r2SCAN+rVV10 gives Sr₂PaNpS₆ (strontium protactinium neptunium sulfide) [P2₁/c, no. 14] an enthalpy of formation of -2.16 eV/atom.
r2SCAN+rVV10 gives Ca₅Bi₃O (calcium bismuth oxide) [I4/mcm, no. 140] (remark: metallic, and in good metals electrons carry most of the heat) a Pugh's ratio B/G of 2.15, a longitudinal sound velocity of 3.50 km/s, a transverse sound velocity of 1.87 km/s, a Debye-averaged speed of sound of 2.09 km/s, a ΘD of 205 K and a κ_min of 0.44 W/m·K.
r2SCAN+rVV10 predicts that Ca₃BiP (calcium bismuth phosphide) [R3̄c, no. 167] has a ⟨V_Bader⟩(Ca) of 16.2 Å3, a ⟨V_Bader⟩(Bi) of 66.6 Å3 and a ⟨V_Bader⟩(P) of 40.0 Å3.
HSE predicts that MnFe₂PtN (manganese iron platinum nitride) [P4/mmm, no. 123] has a theoretical energy gap of 0.00 eV.
r²SCAN predicts that the Mg-Zr-Pt compound Mg₃Zr₂Pt₂ [R3̄m, no. 166] has a volume of 19.8 A^3/atom.
r²SCAN gives the Mg-Zn-Al compound Mg₆ZnAl [P6̄m2, no. 187] (remark: metallic, and in good metals electrons carry most of the heat) a Pugh's ratio B/G of 2.16, a longitudinal sound velocity of 5.61 km/s, a transverse sound velocity of 3.00 km/s, a Debye-averaged speed of sound of 3.35 km/s, a ΘD of 367 K and a κ_min of 0.87 W/m·K.
r²SCAN predicts that TiRuAl2 [F-43m] has a shear modulus μ of 62.8 GPa, a Young's modulus (Y) of 168 GPa, a Poisson's ratio (μ) of 0.34, a mass density of 5.89 g/cm^3, a bulk modulus B of 174 GPa and a universal anisotropy index A^U of 4.9.
r²SCAN predicts that the Pt-Ga compound Pt₅Ga [Cmmm, no. 65] has a ⟨V_Bader⟩(Pt) of 16.1 Å3 and a ⟨V_Bader⟩(Ga) of 10.0 Å3.
r²SCAN gives K₃VO₂(SO₄)₂ [P2₁, no. 4] a zz component of the V electric-field-gradient tensor in its principal axis system of -6.56 ×10²¹ V/m², an EFG asymmetry parameter η at the V site of 0.23, an abs(CQ) for V of 8.25 MHz and a highest pure quadrupole resonance frequency of vanadium of 1.76 MHz.
r²SCAN predicts that Ba2GeO4 [P21/m] has an E_above_hull of 72 meV/atom, a cohesive energy Ec of 5.41 eV/atom and a mass density of 5.41 g/cm^3. In experiments on Ba2GeO4 (orthorhombic, Pnma), the density is 5.71 g/cm³.
r2SCAN+rVV10 gives K₄LaCe₃S₈ (potassium lanthanum cerium sulfide) [R3̄m, no. 166] a ⟨V_Bader⟩(K) of 21.3 Å3, a ⟨V_Bader⟩(La) of 21.3 Å3, a ⟨V_Bader⟩(Ce) of 20.7 Å3 and a ⟨V_Bader⟩(S) of 35.2 Å3.
r2SCAN+rVV10 gives CsBiZnSe₃ (cesium bismuth zinc selenide) [P2₁/m, no. 11] a zz component of the Cs electric-field-gradient tensor in its principal axis system of -5.27 ×10²¹ V/m², an EFG asymmetry parameter η at the Cs site of 0.92, an abs(CQ) for Cs of 0.437 MHz, a highest pure quadrupole resonance frequency of cesium of 0.085 MHz, a zz component of the Bi electric-field-gradient tensor in its principal axis system of -7.11 ×10²¹ V/m² and an EFG asymmetry parameter η at the Bi site of 0.32.
r²SCAN gives Nb2Fe5GaB2 [P4/mbm] a volume of 11.2 A^3/atom.
r²SCAN gives the Sr-Ca-Mg compound SrCaMg [P4/nmm, no. 129] a width of the hyperbolic region of 0.00 eV and a mean imaginary dielectric constant ε₂ due to interband transitions at wavelengths of 800 to 2500 nm of 27.
r2SCAN+U gives Ba2Fe(HP2O7)(P2O7) [P1] a mean Fe spin magnetic moment including the spin polarization it induces of 5 Bohr magnetons.
r2SCAN+U predicts that CaLaCrTaO₆ [Pc, no. 7] has a mean atoms-in-molecules (AIM) charge on Ca of 1.61 e, a mean atoms-in-molecules (AIM) charge on La of 2.14 e, a mean atoms-in-molecules (AIM) charge on Cr of 1.50 e, a mean atoms-in-molecules (AIM) charge on Ta of 2.95 e and a mean atoms-in-molecules (AIM) charge on O of -1.37 e.
r²SCAN predicts that the Cu-Au-Ga compound CuAuGa₄ [P4/mmm, no. 123] has a CIELAB lightness of 85, a CIE 1976 a* coordinate of 1, a b* value of -8 and a chroma C* of 8.
r²SCAN predicts that Li2HgZrF8 [I-4] has a me* (∥ ab) of 1.1 mₑ and an electron effective mass me* along the c direction of 1.2 mₑ.
r²SCAN gives Na₄PuO₄ (sodium plutonium oxide) [C2/m, no. 12] a volume of 15.2 A^3/atom.
r²SCAN gives the Sr-Au-Zn-Al compound SrAu₄ZnAl₂ [R3̄m, no. 166] a mean atoms-in-molecules (AIM) charge on Sr of 1.44 e, a mean atoms-in-molecules (AIM) charge on Au of -1.34 e, a mean atoms-in-molecules (AIM) charge on Zn of 0.62 e and a mean atoms-in-molecules (AIM) charge on Al of 1.66 e.
r²SCAN gives the Sc-Cu-Al compound ScCuAl₅ [P4/mmm, no. 123] a volume-normalized absorption cross section of a small nanosphere in water (400–700 nm) of 10 μm²/μm³ and a volume-normalized absorption cross section of a small nanosphere in water (700–1350 nm) of 5.8 μm²/μm³.
r²SCAN gives the Y-Zn compound YZn₈ [I4/mmm, no. 139] a CIELAB lightness of 88, a CIE 1976 a* coordinate of 4, a b* value of 0.00 and a chroma C* of 4.
r²SCAN predicts that the Y-Mg-In-Sn compound YMgInSn [Pmmm, no. 47] has a bulk modulus B of 58 GPa.
r²SCAN predicts that the Mn-Ir compound Mn₅Ir [Amm2, no. 38] has a largest local spin moment inside an integration sphere of 3.70 Bohr magnetons.